{"formula": "a-InGaZnO₄", "case": "O atom (neighbours Ga at 1.80 Å (which has 4 O), Zn at 1.87 Å (4 O), In at 2.20 Å (6 O); 3.53 Å from the defect) at an O vacancy (charge 0; the missing O was bonded to 1 Ga and 2 Zn; nearest metals Zn at 1.8 Å, Zn at 2.4 Å, Ga at 3.5 Å, Zn at 3.6 Å and Zn at 3.6 Å)", "xc": "r2SCAN with half a core hole", "remark": "such values missed their lab check; a learned potential made the glass; it may ionize in a larger cell; includes a lasting rearrangement of the glass", "E_onset(with defect) − E_onset(without defect) for the same atom's O K-edge absorption [eV]": -0.37, "O K-edge NEXAFS centroid shift referenced to the same atom without the defect [eV]": 0.25}